Calculated properties

| Formula | System | Functional | Remark | Apparent activation barrier, referenced to the gas-phase reactant [eV] |
|---|---|---|---|---|
| decomposition of WO₂F₂* to WO₂F* + F* over silicon-terminated tetragonal WSi₂(112) with preadsorbed oxygen (4.8 atoms/nm²) | surface cell area 1.24 nm² | rev-vdW-DF2 | this method missed its lab check on clean surfaces' barriers; the barrier may be too high, as the path starts above the reactants' lowest state; the saddle has no imaginary mode on a rigid slab; the surface itself rearranges; any barrier to entering the layer is left out | -2.84 |